Computed values

1. Hf3Zr3VBi2 in P-62m, No. 189: PBEsol D(E) averaged from about 0.2 eV below to about 0.2 eV above EF 0.797 states/eV per atom
2. HfV2In in P4/mmm, on the lattice of HfZr2In: SCAN D(E) averaged from about 0.2 eV below to about 0.2 eV above EF 0.846 states/eV per atom, spin polarisation near the Fermi level -48.28 %, maximum local spin moment 2.058 μ_B
3. NaCl-type yttrium antimonide: LDA D(E) averaged from about 0.2 eV below to about 0.2 eV above EF 0.147 states/eV per atom, polycrystalline shear modulus in the Voigt-Reuss-Hill approximation 41.05 GPa, Young's modulus (Voigt–Reuss–Hill average) 103.7 GPa, elastic constant C11 182.2 GPa, elastic constant C12 18.15 GPa, elastic constant C44 24.80 GPa
4. MnFeCo3Pt3 in P4mm, No. 99: SCAN D(E) averaged from about 0.2 eV below to about 0.2 eV above EF 0.744 states/eV per atom, spin polarisation near the Fermi level -47.83 %, maximum local spin moment 3.558 μ_B